Task: estimate the r2SCAN+D4 result for the (100) surface of InAl5As6 [C2] (12.2 Å film).
Answer: electron affinity 4.18 eV